crystal, space group, case, functional, remark, result
NaAgTiF₆, P312, -, r2SCAN+D3(BJ)-ATM, without LO-TO splitting, top zone-centre optical mode 586 cm^-1
WTaRu6, P-6m2, -, GGA-PBEsol, -, average volume per atom 14.1 Å³ per atom
MgZn₄S₅, R3m, -, PBEsol+D4, -, calculated lowest direct bandgap 2.231 eV
Zr₂AgZn₆, P6/mmm, -, r²SCAN, -, DOS within ~0.2 eV of EF 0.566 states/eV per atom
ScBiS₃, R3c, -, PET-OMAD-S (machine-learned potential), -, average volume per atom 23.4 Å³ per atom
MnC2, P6/mmm, on the lattice of MnB2, HSE, -, DOS within ~0.4 eV of EF 0.360 states/eV per atom; ω_max(Γ) of the simulation cell 444.5 cm^-1; maximum site-projected spin moment 4.021 μ_B
SrNbNO₂, I4cm, "+1% strain along [110], no Poisson relaxation", GGA-PBEsol, -, lowest optical phonon frequency at Γ (imaginary shown as negative) 77.77 cm^-1
CaMgTl₂Br₃Cl₃, P1, -, N12, -, static refractive index n(0) averaged over directions 1.934